reaction AlOBr(g) + e⁻ → AlBr⁺(g) + O⁻(g) + e⁻ by r2SCAN-D4//ωB97X-D3(BJ) (remark: not checked against measurements) → thermochemical threshold E_th(0 K) 11.89 eV